Simulation summary

Calculations on Cu2HgSnSeS3 [Cm] with PBEsol yield an energy of mixing from Cu2HgSnSe4 and Cu2HgSnS4 in the I-42m structure of 2.205 meV/atom.